Rh5CuAl4 in P4/mmm, (110) surface, 8.4 Å film
functional: r²SCAN
specific surface energy: 2.15 J/m2

(100)-oriented orthorhombic Au2Ag surface in #62, 5.8 Å film
functional: r²SCAN+SOC
specific surface energy: 1.13 J/m2

(110)-oriented tetragonal Ru4Ir5 surface in #139, 11.4 Å film
functional: HSE
remark: doubtful: it includes the strain energy of another functional's geometry
specific surface energy: 3.71 J/m2

(101)-oriented tetragonal Ti4SiBi2 surface in #140, 11.1 Å film
functional: GGA-PBEsol
specific surface energy: 1.61 J/m2

(11-20)-oriented trigonal GaAl2N2P surface in #156, 5.0 Å film
functional: r²SCAN+D3(BJ)
specific surface energy: 1.29 J/m2

(101)-oriented tetragonal Fe8Si surface in #139, 12.5 Å film
functional: HISS
remark: doubtful: it includes the strain energy of another functional's geometry
specific surface energy: -1.28 J/m2

hcp Ba in P63/mmc, (0001) surface, 10.7 Å film
functional: r²SCAN+D3(BJ)
specific surface energy: 0.39 J/m2

(110)-oriented monoclinic Au7Ag2In2 surface in #12, 18.6 Å film
functional: HISS
remark: doubtful: it includes the strain energy of another functional's geometry
specific surface energy: 0.89 J/m2

HgBiAs in P3m1, (11-20) surface, 8.2 Å film
functional: PET-OMat-S (machine-learned potential)
specific surface energy: 0.21 J/m2

(010)-oriented orthorhombic YbBr2 surface in #61, 13.5 Å film
functional: GGA-PBEsol
specific surface energy: 0.42 J/m2

CdC4N2H4Cl2 in C2/m, (100) surface, 11.5 Å film
functional: r²SCAN
specific surface energy: 0.08 J/m2

W4Cr5 in I4/mmm, (100) surface, 8.9 Å film
functional: r²SCAN
specific surface energy: 3.76 J/m2

(110)-oriented tetragonal La5NS4 surface in #139, 5.7 Å film
functional: PET-OMat-S (machine-learned potential)
specific surface energy: 0.50 J/m2

(010)-oriented monoclinic Ga2AlAs3 surface in #9, 3.5 Å film
functional: MACE-MPA-0 (machine-learned potential)
specific surface energy: 0.53 J/m2

(100)-oriented tetragonal ordered CdSe0.5Te0.5 surface in #129, 6.2 Å film
functional: vdW-DF3-opt2
remark: doubtful: it includes the strain energy of another functional's geometry
specific surface energy: 0.60 J/m2

(11-20)-oriented rhombohedral ordered Mg0.2Cd0.2Zn0.6Te surface in #160, 6.6 Å film
functional: AM05
remark: doubtful: it includes the strain energy of another functional's geometry
specific surface energy: 0.29 J/m2